Simulation summary

Within HSE06, a Ga vacancy near the interface of Al2O3 on GaN(0001) (in GaN, 1.6 Å from interface 2 (GaN (000-1), N face, against Al2O3), 4 N neighbours) (remark: one site in one model; a metastable level; the defect moves or rebonds away from this site; this method missed its lab check) is found to have a transition level above valence band of GaN (+2/+1) of 1.88 eV, a transition level below conduction band of GaN (+2/+1) of 1.33 eV, a transition level above valence band of amorphous Al2O3 (+2/+1) of 3.33 eV, a transition level below conduction band of amorphous Al2O3 (+2/+1) of 2.10 eV, a transition level above valence band of GaN (+2/0) of 1.52 eV and a transition level above valence band of GaN (+1/0) of 1.16 eV. Within rev-vdW-DF2, a single Au adatom on θ-TaN(0001), with a full layer of NH in the places of the next N (remark: an idealized termination) is found to have a distance to the nearest H atom (at its lowest site) of 2.27 Å, a height above the clean surface's outermost atom (at its lowest site) of 1.76 Å, a Bader charge (at its lowest site) of -0.48 e and a magnitude of its Hirshfeld spin moment (at its lowest site) of 0.00 μB. Within r2SCAN, an O atom (bonded to 3 Ga; 2.40 Å from the defect) at interstitial H (charge -1; as H on metal; nearest metals Ga at 1.5 Å, Ga at 2.0 Å, Ga at 3.2 Å, Zn at 3.3 Å and Ga at 3.6 Å) in Ga-Zn-O in the amorphous phase (Ga:Zn at. ratio 5:1) (remark: not checked against measurements; a learned potential made the glass; usually not the lowest form at this charge; includes a lasting rearrangement of the glass; without the cell's charged background, about 0.2 eV higher per unit of positive charge; with the core hole its sign may differ) is found to have an initial-state O 1s binding-energy shift (relative to its element's mean in the defect-free film) of 0.30 eV and an initial-state O 1s binding-energy shift (relative to the same atom without the defect) of -0.42 eV. Within HSE06, N_O–B_Si in α-quartz SiO2 (charge +1, spin 1/2, about C1 symmetry, nucleus: O with 1 B at 1.32 Å and 1 Si at 1.65 Å, 2.4 Å from the atom with the most spin) is found to have an isotropic ¹⁷O hyperfine coupling a of -8.90 MHz, an axial ¹⁷O hyperfine coupling b (A∥ = a + 2b) of -1.91 MHz, a quadrupole coupling eQVzz/h of ¹⁷O of -5.18 MHz, a field-gradient asymmetry η of 0.65, a net spin on the atom (in its Voronoi cell) of 0.010 electrons and a net s spin on the atom (in its PAW sphere) of 0.001 electrons. Within HSE06 on r2SCAN+rVV10 geometries, a 5-layer stack of WS2 in AbA CaC BcB CbC BaB stacking (stacking written from the bottom layer up, anion sites capitalized) (remark: not checked against measurements) is found to have a conduction band minimum relative to the vacuum above (at 0.53 of the way from Γ to K) of -3.856 eV, a share of the conduction band minimum on layer 1 from the bottom of 3 %, a share of the conduction band minimum on layer 2 from the bottom of 15 %, a share of the conduction band minimum on layer 3 from the bottom of 38 %, a share of the conduction band minimum on layer 4 from the bottom of 34 % and a share of the conduction band minimum on layer 5 from the bottom of 9 %. Within HSE06 on r2SCAN geometries, an O atom (bonded to 2 Ga and 1 Zn; 3.88 Å from the defect) at interstitial H (charge -1; as a hydroxyl; nearest metals Zn at 2.5 Å, Ga at 2.5 Å, In at 2.7 Å, Ga at 2.8 Å and Ga at 2.8 Å) in amorphous In-Ga-Zn oxide (In:Ga:Zn = 2:2:1) (remark: such values missed their lab check; a learned potential made the glass; metals trap two of the electrons, and in HSE06 such forms are almost never as stable as charge +1) is found to have a quadrupole coupling C_Q of ¹⁷O of 5.60 MHz. gaseous SiMe2(NCO) (name: (isocyanato)dimethylsilicon) was studied in ωB97M-V//ωB97X-D3(BJ) (remark: not checked against measurements), where its vertical ionization energy equals 7.54 eV, its adiabatic ionization energy equals 6.37 eV, its vertical electron affinity equals 0.84 eV, its adiabatic electron affinity equals 1.59 eV and its anion vertical detachment energy equals 2.23 eV. yttrium copper germanide (Y3Cu4Ge4) (space group Immm, no. 71) (r2SCAN-optimized geometry with lattice parameters a < b < c) was studied in r2SCAN + SOC, where its product ρλ of resistivity and mean free path (constant mean free path, along a) equals 21.8 ×10⁻¹⁶ Ω m², its product ρλ of resistivity and mean free path (constant mean free path, along b) equals 32.3 ×10⁻¹⁶ Ω m², its product ρλ of resistivity and mean free path (constant mean free path, along c) equals 46.2 ×10⁻¹⁶ Ω m² and its product ρλ of resistivity and mean free path (constant mean free path, from the conductivity's mean over directions) equals 30.5 ×10⁻¹⁶ Ω m². Within BEEF-vdW on rescaled rev-vdW-DF2 geometries, Pt_Si in WSi2(112) (tetragonal phase, Si termination, depth 2.5 Å) (remark: the same calculation in rev-vdW-DF2 missed its lab check on pure metals; metastable, as a structure with a displaced host atom lies over 1 eV lower) is found to have a substitution energy (Pt taken from solid Pt, Si returned to solid Si) of 1.55 eV and a segregation energy (from the like site 4.4 Å deep, negative if this site is favored) of -0.45 eV. Within LAK on r2SCAN geometries, a Ga atom (neighbours O at 1.84, 1.85, 1.85 and 1.90 Å; nearest metal Ga at 3.05 Å; 4.12 Å from the defect) at an O vacancy (charge +1; the missing O was bonded to 1 In, 1 Ga and 2 Zn; nearest metals Ga at 1.6 Å, Zn at 2.1 Å, In at 2.3 Å, Zn at 2.7 Å and Ga at 3.4 Å) in amorphous phase of InGaZnO4 (270 K/ps quench) (remark: a learned potential made the glass; the structure isn't a minimum in HSE06; this form is never the stable one in HSE06) is found to have a net s spin on the atom (in its PAW sphere) of 0.003 electrons, a net p spin on the atom (in its PAW sphere) of 0.006 electrons and a net d spin on the atom (in its PAW sphere) of 0.002 electrons. SiH2N(C(CH3)(NCH3))(CH3)* on Co(0001) was studied in r2SCAN+rVV10//rev-vdW-DF2 (remark: the same calculation in rev-vdW-DF2 missed its lab check), where its formation energy (against CH4(g), NH3(g), SiH4(g) and H2(g)) equals 2.22 eV. Within r2SCAN+rVV10, the reaction Si-OH + H2O → Si-OH + H2O of one molecule with one Si-OH bond in SiO2 (amorphous, Si:OH = 6:1, model formula Si36O75H6) (for cleavage of one 1.62 Å bond chosen for its low final-state energy, with attack on Si bound to 4 O and the leaving-group O joining 1 H and 1 Si at 116°) (remark: this method missed its lab check on reaction energies; the glass is a bond-switching model; an exchange, so it measures only a rearrangement of the glass) is found to have a free energy of reaction (each gas at 1 bar, with the by-product removed to the gas, 25 °C) of -0.03 eV, a free energy of reaction (each gas at 1 bar, with the by-product removed to the gas, 400 °C) of -0.01 eV and a free energy of reaction (each gas at 1 bar, with the by-product removed to the gas, 900 °C) of 0.03 eV. Within r2SCAN+rVV10, Ti_4 on clean TiN(100) (most stable isomer lying flat on the surface) is found to have a shortest Ti-Ti distance within the cluster of 2.61 Å, a shortest distance to a surface N atom of 1.93 Å, a net Bader charge on the cluster of 1.39 e, a net Hirshfeld spin moment on the cluster of 1.3 μB and an adhesion energy against the free cluster frozen in this shape (positive if bound) of 10.10 eV. interstitial H atom in the vicinity of the a-Al2O3/a-InGa3Zn2O8 interface (5.5 Å deep in the amorphous InGa3Zn2O8 measured from interface #2, number of bonds: 1 to O for charge +1 e, 2 to Ga for charge -1 e) was studied in HSE06 (remark: one site in one model), where its net spin moment (charge state 0) equals 1 μB, its intrinsic atomic orbital (IAO) charge of the H atom (charge state 0) equals 0.08 e and its largest Hirshfeld spin of one atom, on H (charge state 0) equals 0.59 μB. Within HSE06+D3(BJ), an O dangling bond (backed by two Hf) near the interface of amorphous HfO2 on monolayer WS2 (1.2 Å into the amorphous HfO2 from interface 1) (remark: one site in one model) is found to have a net spin moment (charge state -1) of 0.00 μB, a length of the O atom's shortest bond, to Hf (charge state -1) of 1.971 Å and an intrinsic atomic orbital (IAO) charge of the O atom (charge state -1) of -0.78 e. diffusion of the Al vacancy along the coincidence interface of CoAl(110) with Si-terminated 3C-SiC(111) (coincidence-site match of 8:11 surface cells, θ = 12.4°, SiC strain 3.1%, -3.3%) was studied in r2SCAN (remark: this method missed its lab check; an idealized interface; the host has moments that may be an artifact; not relaxed in its magnetic state; the interface was relaxed in a higher electronic state), where its segregation energy from the same defect in bulk CoAl (negative if bound) equals -1.14 eV. the reaction Mo((CH3)3CN)2(N(CH3)2)2* → Mo(CH3C(CH2)(CH3)N)((CH3)3CN)(N(CH3)2)2* + H* on Si-terminated hexagonal MoSi2(10-11) was studied in optB88-vdW//rev-vdW-DF2 (remark: this method puts whole depositions too far uphill), where its reaction energy (each species adsorbed separately) equals -0.55 eV. A C atom (in CH3In; bonded to 3 H and In) of reacted InMe3 (split into CH3In (on Mo) and 2 × CH3 (on Mo)) on bare Mo(110) slab (areal coverage of 0.89 per square nanometer) was studied in r2SCAN ΔSCF on r2SCAN+rVV10 geometries (remark: not checked against measurements; other products may be lower), where its initial-state part of the C 1s shift (relative to C bonded to 3 H and In in gaseous InMe3, after adding the adsorbate-free surface's work function) equals 0.88 eV. Within transition-state theory on r2SCAN+rVV10, the etch step (*Si)2(*SiH)SiH + HCl(g) → (*Si)2SiHCl + *SiH2 (HCl breaking the Si-Si dimer bond; biaxially strained by -2%) on Si(100)-(2×1), with one H on each dimer atom (1.14 nm² cell) (remark: this method missed its lab check on barriers) is found to have a log10 of the rate of crossing the barrier in s⁻¹ (from the gas at 1 Torr, per free site, 25 °C) of -16.9, a log10 of the rate of crossing the barrier in s⁻¹ (from the gas at 1 Torr, per free site, 250 °C) of -8.3, a log10 of the rate of crossing the barrier in s⁻¹ (from the gas at 1 Torr, per free site, 600 °C) of -3.5 and a log10 of the rate constant of crossing the barrier in s⁻¹ (from the adsorbed state, 25 °C) of -10.3. Within HSE06, N_O in wurtzite ZnO (space group P6_3mc, no. 186) (global-minimum configuration found for each charge state) (remark: not checked against measurements) is found to have a lowest principal value of the elastic dipole (positive if it expands the crystal) (charge 0) of -1.3 eV, a middle principal value of the elastic dipole (positive if it expands the crystal) (charge 0) of 2.1 eV and a highest principal value of the elastic dipole (positive if it expands the crystal) (charge 0) of 2.4 eV. Within r2SCAN, V_Hf–Si_Hf in hafnium oxide (HfO2) (space group Pca2_1, no. 29) (minimum-energy geometry along the jump path) (remark: a rival form or path lies close; an unsure charge correction; not checked against measurements) is found to have a relaxation volume (charge -4, Fermi level at the valence band top) of 12.5 Å³ and a relaxation volume (charge -4, Fermi level at the conduction band bottom) of 5.4 Å³. C2H5* → CH3CH* + H* on Ru(0001) was studied in harmonic transition-state theory on optB88-vdW//rev-vdW-DF2 (remark: the same calculation in rev-vdW-DF2 missed its lab check on barriers), where its log10 of the forward rate constant in s⁻¹ (200 °C) equals 11.0, its log10 of the forward rate constant in s⁻¹ (300 °C) equals 11.4, its log10 of the forward rate constant in s⁻¹ (400 °C) equals 11.6 and its log10 of the backward rate constant in s⁻¹ (300 °C, per site at unit coverages) equals 6.8. Within HSE06 on r2SCAN geometries, an H atom (of a hydroxyl; nearest O at 0.995 and 1.82 Å; its O has In at 2.23 Å (which has 5 O), In at 2.26 Å (6 O), In at 2.31 Å (5 O)) at interstitial H (charge +1; as a hydroxyl; nearest metals In at 2.6 Å, In at 2.6 Å, In at 2.7 Å, Ga at 2.8 Å and In at 3.0 Å) in amorphous In-Ga-Zn oxide (In:Ga:Zn = 4:2:3) (remark: such values missed their lab check, which had only other elements; a learned potential made the glass) is found to have a quadrupole coupling C_Q of ²H of 0.208 MHz and a field-gradient asymmetry η of 0.06. the acid hydrolysis of the Si–Si bond in the silicon cluster model Si(SiH3)2(OH)-SiH3 by H3O⁺ in aqueous solution (extra explicit H2O: 3, etchant: 1 mol/L, pathway: direct, no adduct) was studied in ωB97M-V/C-PCM//B3LYP-D4 (remark: this method missed its lab check; probably too high, as the hydronium must stay beside the bond), where its Gibbs energy barrier at 25 °C (largest rise from the reactants or any minimum reached first) equals 185.2 kJ/mol and its log10 of the Eyring rate per bond in s⁻¹ (25 °C, 1 mol/L of etchant) equals -19.7.